* tetragonal Sr10Bi4O3 in I4/mmm, No. 139, point defect v_Sr[0] (site 2 of 4), 34-atom cell: optB88-vdW (remark: doubtful) density of states within about 0.4 eV of the Fermi level 0.312 states/eV per atom
* tetragonal GeO2 in I-42d, No. 122, point defect He_i[0], 24-atom cell: DFT-r2SCAN calculated widest gap near the Fermi level 4.528 eV, calculated gap between filled and empty levels 4.528 eV; vs measured: undoped GeO2 (rutile, P42/mnm): optical gap = 5.35 eV (direct-allowed transition)
* orthorhombic Nb6Mn5Ru in Immm, No. 71, point defect v_Mn[0] (site 1 of 3), 24-atom cell: N12 density of states within about 0.4 eV of the Fermi level 0.592 states/eV per atom
* BaNiSi in Cmce, (001) surface, 15.0 Å film: r²SCAN+rVV10 density of states within about 0.2 eV of the Fermi level 0.774 states/eV per atom
* tetragonal Ba2TiRuO6 in P4/mmm, No. 123: DFT-HSE06 density of states within about 0.4 eV of the Fermi level 0.274 states/eV per atom
* Pt2NiGe4 in R-3m, (11-20) surface, 7.8 Å film: DFT-HSE06 calculated band gap 0.00 eV
* tetragonal Ag5Cu4 in I4/mmm, No. 139, (101) surface plane, 11.3 Å film: DFT-r2SCAN density of states within about 0.2 eV of the Fermi level 0.290 states/eV per atom
* CoPt, (001) film, about 7 Å thick, with Rh for the outermost Pt: DFT (LDA) (remark: doubtful) density of states within about 0.2 eV of the Fermi level 1.847 states/eV per atom
* hexagonal Ca2MgRh3 in P63/mmc, No. 194, (10-10) surface plane, 9.5 Å film: MACE-MPA-0 (machine-learned potential) surface energy 1.04 J/m2
* monoclinic Ta2MoS5Se in Cm, No. 8, sheet, 2 layers: HSE06+D3(BJ) density of states within about 0.2 eV of the Fermi level 0.473 states/eV per atom
* rhombohedral SnHgSe2 in R3m, No. 160, sheet, 3 layers: DFT-HSE06 (remark: doubtful: the run may have ended in a false, metastable or unconverged electronic or spin state) electron affinity 4.15 eV
* Pt8Ga in I4/mmm: r²SCAN+SOC (remark: doubtful: it includes the strain energy of another functional's geometry) energy of formation -0.18 eV/atom
* SiSb4Te7 in P-3m1, Bi substituting for Si, 1 in 4: r²SCAN+rVV10 substitution energy -0.34 eV
* rhombohedral SrIrCuZn in R3m, No. 160: DFT-r2SCAN density of states within about 0.4 eV of the Fermi level 0.436 states/eV per atom
* monoclinic Ga5P2As2Sb in C2, No. 5, point defect In_Ga (next to 2 As and 2 P), 1 in 15: DFT-PBEsol calculated widest gap near the Fermi level 0.699 eV, calculated gap between filled and empty levels 0.699 eV
* monoclinic AlIn2GaTeSeS2 in Pm, No. 6: DFT (LDA) volume 23.2 Å³/atom
* triclinic Y6RuI10 in P-1, No. 2: r²SCAN50 calculated gap between filled and empty levels 2.759 eV
* tetragonal La2Ni4InGa3 in P-4m2, No. 115, point defect Ga_La[0], 30-atom cell: HISS density of states within about 0.4 eV of the Fermi level 0.479 states/eV per atom
* Pd4Ag5 in I4/mmm: DFT-PBEsol calculated band gap 0.00 eV
* BaMg, (101) film, about 12 Å thick, with La for the outermost Ba: vdW-DF-cx work function 3.35 eV
* L12 Ni3Fe, (311) surface plane, 4.2 Å film: DFT-r2SCAN surface energy 2.63 J/m2
* cubic Sc5CuS8 in F-43m, No. 216, point defect Cu_S[0] (next to 1 Cu and 3 Sc), 28-atom cell: DFT-HSE06 calculated widest gap near the Fermi level 2.063 eV, calculated gap between filled and empty levels 0.000 eV
* monoclinic NbMo3S6Se2 in Pm, No. 6: HSEsol density of states within about 0.4 eV of the Fermi level 0.239 states/eV per atom
* tetragonal DyNi2P2 in I4/mmm, No. 139: MS0 calculated band gap 0.00 eV